Calculated properties

PET-OMat-S+D3(BJ) (machine-learned potential) gives InAlN2 in P3m1 an energy of formation of -0.68 eV per atom.
GGA-PBEsol predicts that Pb2ZrTiO6 (lead zirconate titanate 50/50) in P4mm has an energy of formation of -2.46 eV per atom.